Computed values

PBEsol predicts that CrF₆Tl₂(101̄1) (#164) (film thickness 10.4 Å) has a net magnetic moment μ of 0.2 μB per atom.

EV93 predicts that L12 Fe₃Ge(311) (film thickness 6.5 Å) has a net magnetic moment μ of 1.8 μB per atom.

HISS predicts that Cl₆MgMn₂ (#12) (remark: not the ground state) has a net magnetic moment μ of 1.1 μB per atom.

HISS predicts that Cl₆Cs₂FeNa double perovskite(110) (#225) (film thickness 10.9 Å) has a net magnetic moment μ of 0.5 μB per atom.

PBEsol+SOC gives RhSnU (#189) a net magnetic moment μ of 0.6 μB per atom.

PBEsol gives Al₂FePd(110) (#123) (film thickness 6.2 Å) a net magnetic moment μ of 0.4 μB per atom.

r²SCAN+rVV10 predicts that CrIr₆Mn (#187) has a net magnetic moment μ of 0.4 μB per atom.

r2SCAN predicts that As₂BaFeMn(100) (#119) (film thickness 5.9 Å) (remark: doubtful) has a net magnetic moment μ of 1.3 μB per atom.

r2SCAN gives BiGdO₄(001) (#14) (film thickness 11.6 Å) a net magnetic moment μ of 1.2 μB per atom.

SCAN+rVV10 gives Fe₂MoV(110) (#123) (film thickness 3.9 Å) (remark: doubtful) a net magnetic moment μ of 0.5 μB per atom.

PBEsol predicts that the (010) surface of NaNiO2 (P21/c) (6.0 Å film) has a net magnetic moment μ of 0.2 μB per atom.

BEEF-vdW predicts that AlFeMnTi (#216) (remark: doubtful) has a net magnetic moment μ of 0.5 μB per atom.

PBEsol+SOC gives a (110)-oriented slab of IrMo (~10 Å thick ({100} of the parent cubic lattice), outermost Ir replaced by Co) (remark: doubtful) a net magnetic moment μ of 0.1 μB per atom.

r2SCAN gives GdInO₃(001) (#62) (film thickness 8.3 Å) a net magnetic moment μ of 1.4 μB per atom.

r2SCAN predicts that H₆K₂Mn(110) (#225) (film thickness 5.7 Å) has a net magnetic moment μ of 0.3 μB per atom.

revTPSS predicts that CuCoAl (P-62m) has a net magnetic moment μ of 0.3 μB per atom.